Compound & Symmetry & Theory & Result & experiment \\
\hline
SrRhBi2 & Immm & r²SCAN & theoretical density 9.17 g/cc; energy relative to competing phases 37 meV per atom; E$_{coh}$ per atom 3.52 eV/atom; DOS at the Fermi level 0.50 per eV per atom & - \\
Ti2ZnN & Cmcm & RPA on RPBE's orbitals, for r²SCAN's lowest face & surface energy γ (RPA) 1.82 J/m^2 & - \\
α-Ga2O3 & R-3c & derived from a search for surface states (r²SCAN) & bulk bandgap retention at the surface with a semilocal functional 100 % & - \\
Na$_2$SO$_3$ & P$\bar{3}$ & r²SCAN+rVV10 & heat of formation -1.85 eV/atom & formation enthalpy = -1090 kJ/mol (trigonal, 298 K) \\